First-principles data

Task: estimate the r2SCAN+rVV10 result for the clean W-terminated WC(0001) surface with an adsorbed Ni_4 cluster (energetically preferred flat adsorption geometry).
Answer: minimum intra-cluster Ni-Ni bond length 2.53 Å, d<sub>min</sub>(W_surf) 2.38 Å, Bader net charge on the supported cluster (positive = electron-deficient) -1.45 e, cluster-projected net spin moment, Hirshfeld scheme 0.0 μB and E<sub>adh</sub>, frozen free-cluster reference (positive = bound) 13.13 eV

Task: estimate the DFT-PBEsol result for 6-atom Ni cluster on the Rh(111) surface (lowest-energy non-flat-lying structure) (remark: the program warned about an electronic state).
Answer: minimum intra-cluster Ni-Ni bond length 2.21 Å, d<sub>min</sub>(Rh_surf) 2.41 Å, Bader net charge on the supported cluster (positive = electron-deficient) 0.53 e, cluster-projected net spin moment, Hirshfeld scheme 4.5 μB and E<sub>adh</sub>, frozen free-cluster reference (positive = bound) 11.97 eV

Task: estimate the r2SCAN+rVV10 result for a 5-atom Ni cluster on bare ZrN(100) (lowest flat-lying form) (remark: the flat form isn't level).
Answer: minimum intra-cluster Ni-Ni bond length 2.28 Å, d<sub>min</sub>(N_surf) 1.85 Å, Bader net charge on the supported cluster (positive = electron-deficient) -1.24 e, cluster-projected net spin moment, Hirshfeld scheme 2.3 μB and E<sub>adh</sub>, frozen free-cluster reference (positive = bound) 10.90 eV

Q: What does r2SCAN+rVV10 give for 6-atom Ni cluster on the Al(111) surface (lowest-energy non-flat-lying structure)?
A: The minimum intra-cluster Ni-Ni bond length is 2.37 Å, the d<sub>min</sub>(Al_surf) is 2.23 Å, the cluster-projected net spin moment, Hirshfeld scheme is 0.6 μB and the E<sub>adh</sub>, frozen free-cluster reference (positive = bound) is 13.01 eV.

Q: What does r2SCAN+rVV10 give for Ni5 cluster adsorbed on monolayer WSe<sub>2</sub> (lowest-energy non-flat-lying structure)?
A: The minimum intra-cluster Ni-Ni bond length is 2.22 Å, the d<sub>min</sub>(Se_surf) is 2.23 Å, the Bader net charge on the supported cluster (positive = electron-deficient) is 0.49 e, the cluster-projected net spin moment, Hirshfeld scheme is 2.3 μB and the E<sub>adh</sub>, frozen free-cluster reference (positive = bound) is 4.03 eV.

Task: estimate the r2SCAN+rVV10 result for a 6-atom Ni cluster on bare AlN(10-10) (lowest flat-lying form).
Answer: minimum intra-cluster Ni-Ni bond length 2.30 Å, d<sub>min</sub>(N_surf) 1.85 Å, Bader net charge on the supported cluster (positive = electron-deficient) -0.56 e, cluster-projected net spin moment, Hirshfeld scheme 4.2 μB and E<sub>adh</sub>, frozen free-cluster reference (positive = bound) 9.60 eV

Q: What does r2SCAN+rVV10 give for Ni6 cluster adsorbed on monolayer MoSe<sub>2</sub> (energetically preferred flat adsorption geometry) (remark: the flat form isn't level)?
A: The minimum intra-cluster Ni-Ni bond length is 2.27 Å, the d<sub>min</sub>(Se_surf) is 2.19 Å, the Bader net charge on the supported cluster (positive = electron-deficient) is 0.87 e, the cluster-projected net spin moment, Hirshfeld scheme is 2.0 μB and the E<sub>adh</sub>, frozen free-cluster reference (positive = bound) is 6.66 eV.

Task: estimate the r2SCAN+rVV10 result for 3-atom Ni cluster on the Cu(111) surface (energetically preferred flat adsorption geometry).
Answer: minimum intra-cluster Ni-Ni bond length 2.31 Å, d<sub>min</sub>(Cu_surf) 2.38 Å, Bader net charge on the supported cluster (positive = electron-deficient) 0.11 e, cluster-projected net spin moment, Hirshfeld scheme 2.7 μB and E<sub>adh</sub>, frozen free-cluster reference (positive = bound) 6.57 eV

Task: estimate the DFT-PBEsol result for a cluster of 6 Ni atoms on the clean Ta termination of θ-TaN(0001) (lowest-energy non-flat-lying structure).
Answer: minimum intra-cluster Ni-Ni bond length 2.26 Å, d<sub>min</sub>(Ta_surf) 2.41 Å, Bader net charge on the supported cluster (positive = electron-deficient) -2.47 e, cluster-projected net spin moment, Hirshfeld scheme 0.1 μB and E<sub>adh</sub>, frozen free-cluster reference (positive = bound) 18.25 eV

Task: estimate the r2SCAN+rVV10 result for a supported cluster of 3 nickel atoms on bare β-Si<sub>3</sub>N<sub>4</sub>(0001) (energetically preferred flat adsorption geometry) (remark: its magnetic state differs between methods; the surface is metastable, as it has a lower form).
Answer: minimum intra-cluster Ni-Ni bond length 2.34 Å, d<sub>min</sub>(N_surf) 1.82 Å, Bader net charge on the supported cluster (positive = electron-deficient) 0.79 e, cluster-projected net spin moment, Hirshfeld scheme 3.6 μB and E<sub>adh</sub>, frozen free-cluster reference (positive = bound) 9.58 eV

Q: What does r2SCAN+rVV10 give for a 4-atom Ni cluster on the bare MgO(100) surface (lowest-energy non-flat-lying structure)?
A: The minimum intra-cluster Ni-Ni bond length is 2.24 Å, the d<sub>min</sub>(O_surf) is 1.89 Å, the Bader net charge on the supported cluster (positive = electron-deficient) is -0.29 e, the cluster-projected net spin moment, Hirshfeld scheme is 3.9 μB and the E<sub>adh</sub>, frozen free-cluster reference (positive = bound) is 3.52 eV.

Task: estimate the r2SCAN+rVV10 result for a supported Ni_5 cluster on hydroxylated α-Al<sub>2</sub>O<sub>3</sub>(0001) at a bridging-OH density of 15.3 nm⁻² (lowest-energy non-flat-lying structure).
Answer: minimum intra-cluster Ni-Ni bond length 2.24 Å, d<sub>min</sub>(O_surf) 1.94 Å, Bader net charge on the supported cluster (positive = electron-deficient) -0.01 e, cluster-projected net spin moment, Hirshfeld scheme 5.7 μB and E<sub>adh</sub>, frozen free-cluster reference (positive = bound) 2.78 eV

Task: estimate the DFT-PBEsol result for a 4-atom Ni cluster on Ti(0001) (lowest flat-lying form) (remark: the program warned about an electronic state; the slab's magnetism may be an artefact).
Answer: minimum intra-cluster Ni-Ni bond length 2.48 Å, d<sub>min</sub>(Ti_surf) 2.29 Å, cluster-projected net spin moment, Hirshfeld scheme 0.0 μB and E<sub>adh</sub>, frozen free-cluster reference (positive = bound) 16.96 eV

Task: estimate the r2SCAN+rVV10 result for the Ni_2 cluster on a 1T-SnS<sub>2</sub> monolayer (energetically lowest form found, including reactive binding to the surface) (remark: an atom lies within the surface; it reacts with the surface, and a lower structure may well be missing).
Answer: minimum intra-cluster Ni-Ni bond length 2.46 Å, d<sub>min</sub>(S_surf) 2.11 Å, Bader net charge on the supported cluster (positive = electron-deficient) 0.49 e, cluster-projected net spin moment, Hirshfeld scheme 0.0 μB and E<sub>adh</sub>, frozen free-cluster reference (positive = bound) 6.60 eV

Q: What does r2SCAN+rVV10 give for the Ni_6 cluster on a 1T-HfS<sub>2</sub> monolayer (energetically preferred flat adsorption geometry) (remark: the flat form isn't level)?
A: The minimum intra-cluster Ni-Ni bond length is 2.36 Å, the d<sub>min</sub>(S_surf) is 2.11 Å, the Bader net charge on the supported cluster (positive = electron-deficient) is 0.80 e, the cluster-projected net spin moment, Hirshfeld scheme is 0.0 μB and the E<sub>adh</sub>, frozen free-cluster reference (positive = bound) is 13.70 eV.

Task: estimate the r2SCAN+rVV10 result for Ni_5 on α-cristobalite SiO<sub>2</sub>(101) with 4.9 F/nm² (lowest-energy non-flat-lying structure).
Answer: minimum intra-cluster Ni-Ni bond length 2.23 Å, d<sub>min</sub>(O_surf) 1.92 Å, Bader net charge on the supported cluster (positive = electron-deficient) 0.68 e, cluster-projected net spin moment, Hirshfeld scheme 4.1 μB and E<sub>adh</sub>, frozen free-cluster reference (positive = bound) 1.84 eV